Computed values

We ran evGW0@r2SCAN on orthorhombic ordered Sn<sub>0.25</sub>Si<sub>0.75</sub> (Pmmn, #59) and found that its calculated band gap is 0.86 eV.

When monoclinic Cs3KRb2Au3Br3 (Cm, No. 8) is calculated with r2SCAN meta-GGA, the density is 4.507 g/cm³, the mean distance to the nearest neighbour is 3.452 Å, the lattice constant a is 8.612 Å, the lattice constant b is 14.91 Å, the lattice constant c is 8.743 Å and the β of the conventional cell is 109.2 °.

We ran MS-PBEl on hexagonal MgTi<sub>5</sub> (P-6m2, #187) (under 5 GPa pressure) and found that its density of states within about 0.2 eV of the Fermi level is 0.889 states/eV per atom.

When monoclinic YGe<sub>2</sub> (P2<sub>1</sub>/m, #11) is calculated with MACE-MPA-0 (machine-learned potential), the volume is 21.8 Å³ per atom.

When trigonal Cu<sub>2</sub>Co (P-3m1, #164) is calculated with DFT (PBEsol), the formation energy is 0.22 eV per atom.

When orthorhombic Sr<sub>2</sub>Zn<sub>3</sub>Ge (Pmm2, #25) is calculated with PET-OMat-S (machine-learned potential), the shear modulus (Hill average) is 20.01 GPa, the Young's modulus (Hill average) is 50.79 GPa, the Poisson's ratio (Hill average) is 0.269, the longitudinal speed of sound in a polycrystal is 3.647 km/s, the transverse speed of sound in a polycrystal is 2.049 km/s and the elastic Debye temperature is 229.8 K.

When rhombohedral ordered SnS<sub>0.2</sub>Te<sub>0.8</sub> (R-3m, #166) is calculated with r2SCAN meta-GGA (remark: without LO-TO splitting), the highest zone-center phonon frequency is 182 cm⁻¹.

We ran MACE-MPA-0 (machine-learned potential) on W4TiN5 (P-6m2) and found that its shear modulus (Hill average) is 171.0 GPa, its Young's modulus (Hill average) is 451.8 GPa, its elastic constant C11 is 700.9 GPa, its elastic constant C12 is 341.7 GPa, its elastic constant C13 is 230.0 GPa and its elastic constant C33 is 781.7 GPa.

We ran MACE-MPA-0 (machine-learned potential) on cubic PtRhCu<sub>2</sub> (Fm-3m, #225) and found that its bulk modulus is 178 GPa.

When CsCl-type LiPd (Pm-3m) (+2% biaxial strain in the (111) plane) is calculated with HSE06 hybrid DFT, the lowest optical phonon at the zone centre (negative if imaginary) is 334.2 cm⁻¹.

When hexagonal LuZrCu2Ga2 (#187) is calculated with WC, the density of states within about 0.2 eV of the Fermi level is 0.717 states/eV per atom.

We ran vdW-DF-cx on SrCdSn (P63mc) and found that its formation energy is -0.60 eV per atom.

We ran DFT (PBEsol) on rhombohedral Mg<sub>2</sub>Cd<sub>5</sub>STe<sub>6</sub> (R3m, #160) and found that its mean electron effective mass is 0.09 electron masses.

We ran DFT (PBEsol) on monoclinic Zr<sub>3</sub>C (C2/m, #12) and found that its calculated band gap is 0.00 eV.

When cubic Ti<sub>3</sub>Ni (Pm-3n, #223) is calculated with HISS, the calculated band gap is 0.00 eV.

When chalcopyrite-type CuPN<sub>2</sub> is calculated with r2SCAN meta-GGA, the calculated band gap is 2.13 eV.

When Al4NAs2Bi (I-4) is calculated with MS-PBEl, the calculated band gap is 0.00 eV.

When cubic Ag<sub>3</sub>TaTe<sub>4</sub> (P-43m, #215) is calculated with r2SCAN meta-GGA (remark: without LO-TO splitting), the highest zone-center phonon frequency is 199 cm⁻¹.

When monoclinic Ba<sub>2</sub>SrPbS<sub>4</sub> (P2/m, #10) is calculated with SCAN, the volume is 30.0 Å³ per atom.

When tetragonal MgSiSb<sub>2</sub> (I-42d, #122) is calculated with r2SCAN meta-GGA, the volume is 30.3 Å³ per atom.

We ran r2SCAN meta-GGA on tetragonal Na<sub>2</sub>CdOTe (P4/mmm, #123) and found that its formation energy is -1.16 eV per atom.

When hexagonal Dy<sub>2</sub>Ni<sub>2</sub>Te (P-6m2, #187) is calculated with PET-OMat-S (machine-learned potential), the formation energy is -0.82 eV per atom.

When monoclinic HfPb<sub>2</sub> (P2<sub>1</sub>/m, #11) is calculated with r2SCAN meta-GGA, the density of states within about 0.4 eV of the Fermi level is 0.420 states/eV per atom and the highest zone-centre vibration of the computed cell is 138.7 cm⁻¹.

When monoclinic TlMgInI<sub>2</sub>Br<sub>4</sub> (C2, #5) is calculated with HSE06 hybrid DFT, the calculated smallest direct gap is 3.076 eV.